formula	symmetry	system	method	result
V2Ni	Fmmm, No. 69	-	LDA	ΔEf -0.16 eV atom⁻¹
NbV5In2	I4/mmm, No. 139	-	HISS	average volume per atom 15.5 Å^3/atom
L12 PtCo3	-	-	PBEsol	ΔEf -0.04 eV atom⁻¹
zinc blende BeS	F-43m, No. 216	-	mBEEF	computed Eg (direct) 6.363 eV
LiMnBr4	I-4, No. 82	-	r2SCAN	transverse acoustic velocity vT in polycrystalline form 1.001 km/s; elastic-constant Debye temperature TD 105.2 K
CsRbPb2Cl6	Pmn21, No. 31	in the CsRbPb2Br6 lattice	r2SCAN	computed Eg (direct) 3.907 eV
AuIn2	Fm-3m, No. 225	-1.6% axial strain in the [111] direction	PBEsol+SOC	lowest ω_opt(Γ) (< 0 if imaginary) 119.7 cm^-1
Rb2AuCl	R-3m, No. 166	-	HSE06	average volume per atom 40.9 Å^3/atom